DFT results

Compound & Symmetry & Case & Method & Remark & Result \\
\hline
monoclinic HfO2 & P21/c & Si on Hf's site next to a vacancy of Hf, charge -3, spin 1/2, about C1 symmetry, nucleus: Si with 4 O at 1.58 to 1.72 Å and 1 Hf at 2.84 Å, part of the defect, 3.41 Å from the atom with the most spin & r²SCAN on HSE06 geometries & - & local spin population from Voronoi analysis 0.000 electrons \\
Sc2Pt & Pnma & r2SCAN structure, axes b < a < c & DFT (r2SCAN) & - & ballistic-limit conductance per cross-sectional area, current crossing the (111) plane 0.372 ×10¹⁵ S/m² \\
4-layer stack of H-MoTe2 in AbA BcB AbA BaB stacking & - & stacking sequence read from the bottom up, capital letters denote anions & optB86b-vdW & not checked against measurements & atom-averaged electrostatic potential of layer 2 minus that of layer 1 (counting from the bottom) -42.4 mV; atom-averaged electrostatic potential of layer 3 minus that of layer 2 (counting from the bottom) 51.1 mV; atom-averaged electrostatic potential of layer 4 minus that of layer 3 (counting from the bottom) -7.2 mV \\
diamond (C) & - & Mg on a lattice site next to H at an interstitial site, charge +1, Cs but nearly C3v symmetry, local vibrational mode: the only one, mainly a stretch of C-H & PBEsol at r²SCAN's lattice & rough, as the stretch pulls hard on its neighbours & harmonic frequency 3870 cm^-1 \\
MoSi$_{2}$ & I4/mmm & vacancy-mediated migration of Ru, on the Mo sublattice, in a pair with one Mo vacancy & optB86b-vdW on r²SCAN geometries & the same calculation in r2SCAN missed its lab check; may not be converged with the cell's size; an upper bound & activation energy of diffusion at a fixed vacancy concentration 5.67 eV \\
alpha-quartz SiO$_{2}$ & P3$_{2}$21 & oxygen–silicon divacancy, total magnetic moment 0 μB for q = +2 and 1 μB for q = +1, metastable configuration at q = +1 & DD-r²SCAN & one charge is never the lowest (negative U); such values missed their lab check & relaxation energy in charge state +2, from the equilibrium geometry of charge state +1 2.21 eV; Huang–Rhys factor in charge state +2, starting from the geometry of charge state +1 56; effective phonon energy ħΩ in charge state +2, along the +2/+1 configuration coordinate 35 meV; relaxation energy in charge state +1, from the equilibrium geometry of charge state +2 2.96 eV; Huang–Rhys factor in charge state +1, starting from the geometry of charge state +2 56; effective phonon energy ħΩ in charge state +1, along the +2/+1 configuration coordinate 50 meV \\
reaction Ru(C6H6)(chd)* + O* → Ru(cyclo[CCHCHCHCHCH])(chd)* + OH* on Ru(0001) precovered with 5.0 O per nm² & - & 1.59 nm² cell, chd: 1,3-cyclohexadiene & RPBE//rev-vdW-DF2 & the barrier may be too high, as the path starts above the reactants' lowest state; a lower path, on which other bonds change too, may exist & activation energy relative to the separately adsorbed reactants 1.42 eV \\
polar orthorhombic (Pca21) Hf0.5Zr0.5O2 with Y on 6.25% of the cation sites and compensating vacancies on 1.56% of the O sites & - & stress-free, one quasi-random Hf15Zr15Y2O63 cell & hybrid DFT (HSE06) & not checked against measurements & calculated band-gap energy (counting any defect levels) 4.98 eV \\
RuAl & Pm-3m & Mo on Ru's site at the antiphase boundary on (110), with a shift of 1/2[1-11], after sliding sideways from the ideal structure & DFT (r2SCAN) & not checked against measurements; the reference site may not be converged & E$_{seg}$ at the site nearest the fault plane, negative for binding -0.339 eV \\
Si substituting for Mo at the Σ3 (111)[1-10] symmetric tilt grain boundary in bcc Mo & - & silicon at an areal density of one atom per 0.17 nm² of interface, tensile loading normal to the interface at 0 K, no transverse strain allowed, 30-site bicrystal with a minimum width of 4.5 Å and interfaces 14 Å apart & DFT (r2SCAN) & - & mean lateral stress (at the highest normal stress, tension positive) 18.5 GPa; shear stress on the boundary plane (at the highest normal stress) 0.0 GPa \\
c-In$_{2}$O$_{3}$ & - & C at the O position next to Mo at the In position, charge +3, C1 symmetry, local vibrational mode: the 2nd highest of 2 & RPBE at r²SCAN's lattice & its lab check passed, but had no case like this & harmonic frequency 668 cm^-1 \\
reaction CHF$_{2}$CHF$_{2}$⁺(g) → CHF$_{2}$CHF(g) + F⁺(g) & - & parent molecule: 1,1,2,2-tetrafluoroethane & ωB97M-V//ωB97X-D3(BJ) & not checked against measurements & E$_{diss}$ at 0 K 11.11 eV \\
amorphous sp²-bonded BN & - & one Ne atom, at one cell's lowest site, centred 3.02 Å from the nearest atom of the undisturbed glass, closest contact Ne to B 3.03 Å & rev-vdW-DF2 on r²SCAN+rVV10 geometries & not checked against measurements; the glass is a bond-switching model & E(host + dissolved gas) − E(host) − E(free gas) -0.13 eV \\
gaseous Sn(OMe)⁻ & - & anion of: methoxotin & ωB97M-V//ωB97X-D3(BJ) & - & 2S+1 (ground state) 3 \\
a Si vacancy near the interface of Si3N4 on Si(001) & - & 1.1 Å into the Si from interface 2, at a site bonded to 2 N + 2 Si & HISS & one site in one model; includes a wider rearrangement of the stack; the same calculation in HSE06 missed its lab check & effective U for charge state -1 0.52 eV \\
an extra Nb atom in amorphous Ti37Al27C36 & - & relaxed from the largest voids, mean over sites & PBEsol on r²SCAN geometries & the same calculation in r2SCAN missed its lab check; a learned potential made the glass; other atoms move most in some hops; single hops understate the barrier to diffusion & migration barrier of the lowest-energy single hop, relative to its starting site 1.26 eV; saddle-point solution energy of the lowest-barrier hop vs. bulk Nb 1.12 eV \\
clean Cu(111) vs. amorphous HfO$_{2}$ with 6.7 OH/nm² & - & initial uptake of (cyclopentadienyl)tris(dimethylamido)hafnium after the inhibitor diethyl sulfide (100 Pa; a layer with a one-molecule gap in each cell wherever it stays), precursor partial pressure 10 Pa & transition-state theory on r²SCAN+rVV10 (no better than guessing on published processes) & this method missed its lab check on sticking probabilities; first steps on ideal surfaces, not a film's selectivity; one patch of a glass that a learned potential made; this approach missed its lab check on selectivity; uptake on Cu(111) is rough & log10 of the ratio of the uptake rate on Cu(111) to that on HfO$_{2}$ at 150 °C 0.0; log10 of the ratio of the uptake rate on Cu(111) to that on HfO$_{2}$ at 250 °C -4.6; log10 of the ratio of the uptake rate on Cu(111) to that on HfO$_{2}$ at 350 °C -0.8 \\
gas-phase dissociation SiMe2(NMe2)⁻ → SiMe(NMe2) + CH3⁻ & - & - & ωB97M-V//ωB97X-D3(BJ) & not checked against measurements & E$_{diss}$ at 0 K 2.80 eV \\
a-InGaZnO$_{4}$ (cooling rate 3 K/ps) & - & Ga atom (bonded to 4 O at 1.84 to 1.87 Å), sample 1, generated by quenching, no defect introduced & HSE06 on r²SCAN geometries & such values missed their lab check; a learned potential made the glass & ⁷¹Ga C_Q 25.8 MHz \\
gas-phase dissociation i-C3F7OCH3⁻ (in loosely held pieces) → i-C3F7 + OCH3⁻ & - & parent molecule: heptafluoroisopropyl methyl ether & ωB97M-V//ωB97X-D3(BJ) & not checked against measurements & E$_{diss}$ at 0 K 3.09 eV \\
Cl–Si(100)(2×1) with one Si–Cl bond per dimer atom & - & C atom (in CF2; bonded to 2 F, and to 2 Si of the surface) of reacted CF2 (inserted into a surface Si-Si bond), coverage 0.85 × 10¹⁴ cm⁻² & r²SCAN on r²SCAN+rVV10 geometries & other products may be lower & ground-state Bader charge of C -0.05 e; C Bader charge (core-hole state, incl. hole charge) -0.28 e; adsorbate's uptake of Bader electrons in response to core ionisation (overstates the charge transfer) 0.52 \\
SiHCl(ads) → SiCl(ads) + H(ads) on the Rh(211) surface & - & - & RPBE//rev-vdW-DF2 & - & energy barrier for the surface reaction from the adsorbed initial state 0.16 eV \\
extra Mg atom in low-density amorphous SiO$_{2}$ & - & E$_{F}$ = E$_{g}$/2 above the VBM & HSE06 on r²SCAN geometries & not checked against measurements; the glass is a bond-switching model & energetically favored charge state 2 e \\
N_O defect in amorphous Ga$_{2}$O$_{3}$ & - & at the position of a host O atom formerly bound to Ga (1.82 Å), Ga (1.87 Å) and Ga (2.16 Å) & DD-PBE0 & a learned potential made the glass; not checked against measurements, and a related check on crystals missed; a single hole may be bound too weakly; one site in one model & donor ionization energy (+/0) 2.05 eV; (0/-) thermodynamic transition level below the conduction band edge 2.24 eV; (+/0) thermodynamic transition level above the valence band edge 2.69 eV; acceptor ionization energy (0/-) 2.49 eV \\
orthorhombic Pca2₁ ZrO$_{2}$ & - & in-plane cell vectors of the polar phase's (001) plane scaled by +2% biaxial strain, own orientation of lowest energy & DFT (PBEsol) & not checked against measurements & calculated band-gap energy 3.76 eV \\
amorphous multicomponent oxide with In, Ga and Zn cations in a mole ratio of 5:1:3 & - & O atom (bonded to 2 In, 1 Ga and 1 Zn; 3.22 Å from the defect) at interstitial H (charge -1; as H on metal; nearest metals Zn at 1.7 Å, In at 2.0 Å, In at 3.0 Å, Zn at 3.1 Å and In at 3.5 Å) & DFT (r2SCAN) & such values missed their lab check; a learned potential made the glass; usually not the lowest form at this charge & ¹⁷O C_Q 2.03 MHz; quadrupole asymmetry parameter η 0.66 \\
Ti at the Σ11 (113)[1-10] STGB of Ir (fcc) & - & solute in place of Ir, solute density per area 1.17 nm⁻² & LAK + Landauer transport & the same calculation in r2SCAN missed its lab check on pure metals' clean boundaries; the solute hardly binds there; the solute's site lies off the boundary plane; may not be converged & change in specific resistance relative to the clean grain boundary 0.089 fΩ m²; Sharvin-corrected specific resistance 0.387 fΩ m²; mean electron reflection probability 43.7 %; G/A (Landauer) 1.129 ×10¹⁵ S/m² \\
Au_Mo defect in a free-standing 2H-MoS$_{2}$ monolayer & - & - & hybrid DFT (HSE06) & such values missed their lab check & (2+/+) thermodynamic transition level above the valence band edge -0.46 eV; (2+/+) thermodynamic transition level below the conduction band edge 2.68 eV; charge-state transition energy E(+2/+1) on the absolute vacuum scale -6.83 eV; (+/0) thermodynamic transition level above the valence band edge 0.62 eV; donor ionization energy (+/0) 1.60 eV; charge-state transition energy E(+1/0) on the absolute vacuum scale -5.75 eV \\
amorphous multicomponent oxide with In, Ga and Zn cations in a mole ratio of 3:1:1 & - & O atom (bonded to 1 In and 3 Zn; 3.70 Å from the defect) at an O vacancy holding two H (charge 0; as two H on metals; the missing O was bonded to 2 In and 2 Zn; nearest metals Zn at 1.9 Å, In at 2.2 Å, Zn at 2.5 Å, In at 2.5 Å and Zn at 3.0 Å) & HSE06 on r²SCAN geometries & such values missed their lab check; a learned potential made the glass & ¹⁷O C_Q 1.17 MHz \\
amorphous In-Ga-Zn oxide (In:Ga:Zn = 1:1:4) & - & O atom (bonded to 1 Ga and 3 Zn at 1.90 to 2.08 Å), defect-free, quenched sample 4 & HSE06 on r²SCAN geometries & such values missed their lab check; a learned potential made the glass & ¹⁷O C_Q -3.72 MHz \\
Ta & Im-3m & diffusion of interstitial Ag & optB86b-vdW on r²SCAN geometries & the same calculation in r2SCAN missed its lab check & maximum saddle-point energy along the path, referenced to the guest atom on a substitutional site 4.79 eV \\
anatase TiO$_{2}$ & - & N at the O position next to H at an interstitial site, charge 0, atom: Ti with 5 O at 1.89 to 2.01 Å, 1 N at 2.00 Å and 1 H at 2.38 Å, 2.0 Å from the defect & HSE06 ΔSCF on r²SCAN geometries & such values missed their lab check, which had only other elements & E$_{B}$(Ti 2p) − E$_{B}$(Ti 2p, perfect crystal) -0.37 eV \\